First-principles data

Crystal, Space group, Functional, Remark, Mixing enthalpy with respect to Imm2 InSbSeTe₂ and Imm2 AsSbSeTe₂ [meV/atom]
orthorhombic InAsSb₂Se₂Te₄, Imm2, PBE, doubtful: it includes the strain energy of another functional's geometry, 31.55